Computed values

C₂₄H₁₈BrCo₂KO₈ (P1̄); hybrid DFT (HSE06); theoretical minimum direct band gap: 3.23 eV; theoretical band gap with SOC: 3.11 eV; theoretical direct band gap with SOC: 3.11 eV
RbPb₂UBr₈ (P2/m); hybrid DFT (HSE06); theoretical minimum direct band gap: 2.12 eV